Formula & Space group & Method & Result \\
\hline
EuPt$_{6}$B$_{4}$ & P-3m1, #164 & PBE+U & total magnetic moment per atom 0.63 μB/atom \\
LiCdF$_{3}$ & Pm-3m, #221 & HSE06@PBE & calculated minimum direct energy gap 6.371 eV \\